Calculations on monoclinic TaNb₃C₂Se₄ in Cm with HSE06+D3(BJ) yield an average DOS within approximately ±0.4 eV of the Fermi level of 0.172 states/eV per atom and an enthalpy of mixing ΔH_mix from the R3̄m end members Nb₂CSe₂ and Ta₂CSe₂ of -2.454 meV atom⁻¹.
With LDA, we obtain for delta-Ni₂Al₃ an average DOS within approximately ±0.4 eV of the Fermi level of 0.277 states/eV per atom.
Calculations on Ta4Nb2Mo3W3 in I4/mmm with HSE06 yield an average DOS within approximately ±0.4 eV of the Fermi level of 0.638 states/eV per atom and an enthalpy of mixing ΔH_mix from the P4/mmm end members Ta₂NbMo₃ and Ta₂NbW₃ of 3.041 meV atom⁻¹.
Calculations on monoclinic ZrSe₃ (zirconium triselenide) in P2₁/m with LDA yield an average DOS within approximately ±0.4 eV of the Fermi level of 0.182 states/eV per atom.
With r2SCAN, we obtain for Hf6TaNbAl4 in C2/m an average DOS within approximately ±0.4 eV of the Fermi level of 0.745 states/eV per atom, a Γ-point frequency of the computational cell's topmost phonon branch of 317.8 cm-1 and an enthalpy of mixing ΔH_mix from the P3̄m1 end members Hf₃NbAl₂ and Hf₃TaAl₂ of -0.124 meV atom⁻¹.
Calculations on monoclinic Pd₄Ni in C2/m with PBEsol yield an average DOS within approximately ±0.4 eV of the Fermi level of 1.512 states/eV per atom, a spin polarization near the Fermi level of -34.40 % and a highest spin moment of any atom of 0.932 μ_B.
Calculations on monoclinic TaNb₃P₃N in Cm with optB88-vdW yield an average DOS within approximately ±0.4 eV of the Fermi level of 0.232 states/eV per atom.
Calculations on trigonal ZnBeAsH in P3m1 with PBEsol yield an average DOS within approximately ±0.4 eV of the Fermi level of 0.182 states/eV per atom and a Γ-point frequency of the computational cell's topmost phonon branch of 1587 cm-1.